Computed values

According to DFT-HSE06, Zr4C3N (No. 123) (remark: doubtful: it includes the strain energy of another functional's geometry) has a formation energy per atom of -1.26 eV atom⁻¹.